First-principles data

We ran PBEsol on Hf3Nb3Pt2 [Pmm2] (-3% uniaxial strain along [010]) and found that its average volume per atom is 18 Å3/atom.
We ran r2SCAN+SOC on PbPd7 [No. 225] (at 2 GPa) and found that its average volume per atom is 16 Å3/atom.